Simulation summary

BaS2 (space group I4/mcm)
functional: PBEsol on HSE06 bands+SOC
hole mobility perpendicular to the c axis at 300 K: 34.35 cm²/Vs
μ$_{h}$ (∥ c, 300 K): 9.496 cm²/Vs
mean μ$_{p}$ within the strained plane at T = 300 K: 34.35 cm²/Vs
300 K hole mobility in the direction normal to the strained plane: 9.496 cm²/Vs

Al$_{2}$AsSb (space group P3m1, trigonal)
functional: PBEsol on HSE06 bands+SOC
hole mobility perpendicular to the c axis at 300 K: 909.6 cm²/Vs
μ$_{h}$ (∥ c, 300 K): 174.2 cm²/Vs
mean μ$_{p}$ within the strained plane at T = 300 K: 909.6 cm²/Vs
300 K hole mobility in the direction normal to the strained plane: 174.2 cm²/Vs

SnSi$_{7}$ (space group P$\bar{4}$m2, tetragonal)
functional: PBEsol on HSE06 bands+SOC
remark: doubtful
hole mobility perpendicular to the c axis at 300 K: 2737 cm²/Vs
μ$_{h}$ (∥ c, 300 K): 2289 cm²/Vs
mean μ$_{p}$ within the strained plane at T = 300 K: 2737 cm²/Vs
300 K hole mobility in the direction normal to the strained plane: 2289 cm²/Vs

Ga$_{3}$PAs$_{2}$ (space group P3m1, trigonal)
functional: PBEsol on HSE06 bands+SOC
hole mobility perpendicular to the c axis at 300 K: 696.8 cm²/Vs
μ$_{h}$ (∥ c, 300 K): 202.8 cm²/Vs
μ$_{h}$ along the stress axis at 300 K: 202.8 cm²/Vs
average hole mobility perpendicular to the stress at 300 K: 696.8 cm²/Vs

delafossite AgInO2 (space group R-3m)
functional: PBEsol on HSE06 bands+SOC
hole mobility perpendicular to the c axis at 300 K: 17.78 cm²/Vs
μ$_{h}$ (∥ c, 300 K): 14.16 cm²/Vs
mean μ$_{p}$ within the strained plane at T = 300 K: 15.97 cm²/Vs
300 K hole mobility in the direction normal to the strained plane: 17.78 cm²/Vs

AlB2N2P (space group I-4m2)
functional: PBEsol on HSE06 bands+SOC
hole mobility perpendicular to the c axis at 300 K: 184.0 cm²/Vs
μ$_{h}$ (∥ c, 300 K): 78.38 cm²/Vs
μ$_{h}$ along the stress axis at 300 K: 78.38 cm²/Vs
average hole mobility perpendicular to the stress at 300 K: 184.0 cm²/Vs

InGaP2 (space group P3m1)
functional: PBEsol on HSE06 bands+SOC
hole mobility perpendicular to the c axis at 300 K: 208.4 cm²/Vs
μ$_{h}$ (∥ c, 300 K): 111.2 cm²/Vs
μ$_{h}$ along the stress axis at 300 K: 208.4 cm²/Vs
average hole mobility perpendicular to the stress at 300 K: 159.8 cm²/Vs
measured: Ga0.5In0.5P (alloy, F-43m): hole mobility = 40 cm²/(V s) (1e+18 carriers per cm³, 300 K, p-type, Zn-doped)

AlB$_{2}$N$_{3}$ (space group P3m1, trigonal)
functional: PBEsol on HSE06 bands+SOC
hole mobility perpendicular to the c axis at 300 K: 56.47 cm²/Vs
μ$_{h}$ (∥ c, 300 K): 9.211 cm²/Vs
μ$_{h}$ along the stress axis at 300 K: 56.47 cm²/Vs
average hole mobility perpendicular to the stress at 300 K: 32.84 cm²/Vs

Mg$_{2}$SeTe (space group R$\bar{3}$m, rhombohedral)
functional: PBEsol on HSE06 bands+SOC
hole mobility perpendicular to the c axis at 300 K: 88.22 cm²/Vs
μ$_{h}$ (∥ c, 300 K): 7.408 cm²/Vs
mean μ$_{p}$ within the strained plane at T = 300 K: 88.22 cm²/Vs
300 K hole mobility in the direction normal to the strained plane: 7.408 cm²/Vs

HfZrS$_{4}$ (space group P$\bar{3}$m1, trigonal)
functional: PBEsol on HSE06 bands+SOC
hole mobility perpendicular to the c axis at 300 K: 10.12 cm²/Vs
μ$_{h}$ (∥ c, 300 K): 52.75 cm²/Vs
mean μ$_{p}$ within the strained plane at T = 300 K: 10.12 cm²/Vs
300 K hole mobility in the direction normal to the strained plane: 52.75 cm²/Vs

Al$_{3}$NAs$_{2}$ (space group I$\bar{4}$m2, tetragonal)
functional: PBEsol on HSE06 bands+SOC
hole mobility perpendicular to the c axis at 300 K: 293.2 cm²/Vs
μ$_{h}$ (∥ c, 300 K): 108.5 cm²/Vs
μ$_{h}$ along the stress axis at 300 K: 293.2 cm²/Vs
average hole mobility perpendicular to the stress at 300 K: 200.8 cm²/Vs

1T-hafnium disulfide
functional: PBEsol on HSE06 bands+SOC
hole mobility perpendicular to the c axis at 300 K: 9.247 cm²/Vs
μ$_{h}$ (∥ c, 300 K): 46.95 cm²/Vs
μ$_{h}$ along the stress axis at 300 K: 9.247 cm²/Vs
average hole mobility perpendicular to the stress at 300 K: 28.10 cm²/Vs

SnSi$_{5}$ (space group I$\bar{4}$m2, tetragonal)
functional: PBEsol on HSE06 bands+SOC
hole mobility perpendicular to the c axis at 300 K: 4314 cm²/Vs
average hole mobility perpendicular to the stress at 300 K: 4314 cm²/Vs

In$_{2}$AlN$_{3}$ (space group P3m1, trigonal)
functional: PBEsol on HSE06 bands+SOC
hole mobility perpendicular to the c axis at 300 K: 80.04 cm²/Vs
μ$_{h}$ (∥ c, 300 K): 16.21 cm²/Vs
μ$_{h}$ along the stress axis at 300 K: 16.21 cm²/Vs
average hole mobility perpendicular to the stress at 300 K: 80.04 cm²/Vs

AlSiCN (space group P3m1, trigonal)
functional: PBEsol on HSE06 bands+SOC
hole mobility perpendicular to the c axis at 300 K: 110.2 cm²/Vs
μ$_{h}$ along the stress axis at 300 K: 110.2 cm²/Vs
average hole mobility perpendicular to the stress at 300 K: 66.33 cm²/Vs

InAlPAs (space group R3m, rhombohedral)
functional: PBEsol on HSE06 bands+SOC
hole mobility perpendicular to the c axis at 300 K: 230.2 cm²/Vs
μ$_{h}$ (∥ c, 300 K): 95.45 cm²/Vs
mean μ$_{p}$ within the strained plane at T = 300 K: 230.2 cm²/Vs

GaAl$_{3}$N$_{4}$ (space group P$\bar{4}$m2, tetragonal)
functional: PBEsol on HSE06 bands+SOC
hole mobility perpendicular to the c axis at 300 K: 38.93 cm²/Vs
μ$_{h}$ (∥ c, 300 K): 24.25 cm²/Vs
mean μ$_{p}$ within the strained plane at T = 300 K: 38.93 cm²/Vs
300 K hole mobility in the direction normal to the strained plane: 24.25 cm²/Vs

InAlP$_{2}$ (space group P3m1, trigonal)
functional: PBEsol on HSE06 bands+SOC
hole mobility perpendicular to the c axis at 300 K: 183.5 cm²/Vs
μ$_{h}$ (∥ c, 300 K): 77.86 cm²/Vs
μ$_{h}$ along the stress axis at 300 K: 77.86 cm²/Vs
average hole mobility perpendicular to the stress at 300 K: 183.5 cm²/Vs

InGa$_{2}$P$_{2}$As (space group I$\bar{4}$m2, tetragonal)
functional: PBEsol on HSE06 bands+SOC
hole mobility perpendicular to the c axis at 300 K: 362.8 cm²/Vs
μ$_{h}$ (∥ c, 300 K): 260.4 cm²/Vs
mean μ$_{p}$ within the strained plane at T = 300 K: 362.8 cm²/Vs
300 K hole mobility in the direction normal to the strained plane: 260.4 cm²/Vs

GaAl$_{2}$PAs$_{2}$ (space group P3m1, trigonal)
functional: PBEsol on HSE06 bands+SOC
hole mobility perpendicular to the c axis at 300 K: 493.3 cm²/Vs
μ$_{h}$ (∥ c, 300 K): 76.82 cm²/Vs
mean μ$_{p}$ within the strained plane at T = 300 K: 493.3 cm²/Vs
300 K hole mobility in the direction normal to the strained plane: 76.82 cm²/Vs

Ga2AlN3 (space group I-4m2)
functional: PBEsol on HSE06 bands+SOC
hole mobility perpendicular to the c axis at 300 K: 83.86 cm²/Vs
μ$_{h}$ (∥ c, 300 K): 68.46 cm²/Vs
mean μ$_{p}$ within the strained plane at T = 300 K: 76.16 cm²/Vs
300 K hole mobility in the direction normal to the strained plane: 83.86 cm²/Vs

B$_{4}$P$_{2}$AsSb (space group P$\bar{4}$m2, tetragonal)
functional: PBEsol on HSE06 bands+SOC
remark: doubtful
hole mobility perpendicular to the c axis at 300 K: 4268 cm²/Vs
μ$_{h}$ (∥ c, 300 K): 4469 cm²/Vs
μ$_{h}$ along the stress axis at 300 K: 4469 cm²/Vs
average hole mobility perpendicular to the stress at 300 K: 4268 cm²/Vs

GeSi2 (space group I41/amd)
functional: PBEsol on HSE06 bands+SOC
hole mobility perpendicular to the c axis at 300 K: 1273 cm²/Vs
μ$_{h}$ (∥ c, 300 K): 1243 cm²/Vs
mean μ$_{p}$ within the strained plane at T = 300 K: 1273 cm²/Vs
300 K hole mobility in the direction normal to the strained plane: 1243 cm²/Vs

cadmium germanium nitride (space group I$\bar{4}$2d, tetragonal)
functional: PBEsol on HSE06 bands+SOC
hole mobility perpendicular to the c axis at 300 K: 24.77 cm²/Vs
μ$_{h}$ (∥ c, 300 K): 33.29 cm²/Vs
mean μ$_{p}$ within the strained plane at T = 300 K: 24.77 cm²/Vs
300 K hole mobility in the direction normal to the strained plane: 33.29 cm²/Vs

wurtzite cadmium selenide
functional: PBEsol on HSE06 bands+SOC
hole mobility perpendicular to the c axis at 300 K: 40.88 cm²/Vs
μ$_{h}$ (∥ c, 300 K): 32.95 cm²/Vs
μ$_{h}$ along the stress axis at 300 K: 40.88 cm²/Vs
average hole mobility perpendicular to the stress at 300 K: 36.91 cm²/Vs
measured: hole mobility = 50 cm²/(V s) (300 K), hole mobility = 75 cm²/(V s) (hexagonal (α))

ScInAl$_{2}$N$_{4}$ (space group R3m, rhombohedral)
functional: PBEsol on HSE06 bands+SOC
hole mobility perpendicular to the c axis at 300 K: 40.46 cm²/Vs
μ$_{h}$ (∥ c, 300 K): 188.5 cm²/Vs
mean μ$_{p}$ within the strained plane at T = 300 K: 40.46 cm²/Vs
300 K hole mobility in the direction normal to the strained plane: 188.5 cm²/Vs

wurtzite GaP (space group P63mc)
functional: PBEsol on HSE06 bands+SOC
hole mobility perpendicular to the c axis at 300 K: 269.9 cm²/Vs
μ$_{h}$ (∥ c, 300 K): 176.9 cm²/Vs
μ$_{h}$ along the stress axis at 300 K: 269.9 cm²/Vs
average hole mobility perpendicular to the stress at 300 K: 223.4 cm²/Vs
measured: GaP (F-43m): hole mobility = 150 cm²/(V s) (298 K); GaP (phase not stated): hole mobility = 150 cm²/(V s) (298 K, intrinsic, nominal value); GaP (zincblende, F-43m): hole mobility = 150 cm²/(V s) (300 K)

CdAlAsSe (space group R3m, rhombohedral)
functional: PBEsol on HSE06 bands+SOC
hole mobility perpendicular to the c axis at 300 K: 177.2 cm²/Vs
μ$_{h}$ (∥ c, 300 K): 61.85 cm²/Vs
mean μ$_{p}$ within the strained plane at T = 300 K: 177.2 cm²/Vs
300 K hole mobility in the direction normal to the strained plane: 61.85 cm²/Vs

GaAl2N3 (space group P3m1)
functional: PBEsol on HSE06 bands+SOC
hole mobility perpendicular to the c axis at 300 K: 50.50 cm²/Vs
μ$_{h}$ (∥ c, 300 K): 2.498 cm²/Vs
μ$_{h}$ along the stress axis at 300 K: 2.498 cm²/Vs
average hole mobility perpendicular to the stress at 300 K: 50.50 cm²/Vs

Zn$_{3}$S$_{2}$Se (space group R3m, rhombohedral)
functional: PBEsol on HSE06 bands+SOC
hole mobility perpendicular to the c axis at 300 K: 73.80 cm²/Vs
μ$_{h}$ (∥ c, 300 K): 5.961 cm²/Vs
mean μ$_{p}$ within the strained plane at T = 300 K: 73.80 cm²/Vs
300 K hole mobility in the direction normal to the strained plane: 5.961 cm²/Vs

WMoS$_{4}$ (space group P$\bar{6}$m2, hexagonal)
functional: PBEsol on HSE06 bands+SOC
hole mobility perpendicular to the c axis at 300 K: 696.8 cm²/Vs
μ$_{h}$ (∥ c, 300 K): 407.3 cm²/Vs
μ$_{h}$ along the stress axis at 300 K: 696.8 cm²/Vs
average hole mobility perpendicular to the stress at 300 K: 552.1 cm²/Vs

wurtzite zinc selenide
functional: PBEsol on HSE06 bands+SOC
hole mobility perpendicular to the c axis at 300 K: 73.17 cm²/Vs
μ$_{h}$ (∥ c, 300 K): 42.42 cm²/Vs
μ$_{h}$ along the stress axis at 300 K: 73.17 cm²/Vs
average hole mobility perpendicular to the stress at 300 K: 57.80 cm²/Vs
measured: ZnSe (F-43m): hole mobility = 28 cm²/(V s) (298 K); ZnSe (phase not stated): hole mobility = 28 cm²/(V s) (300 K, zincblende and wurtzite not distinguished)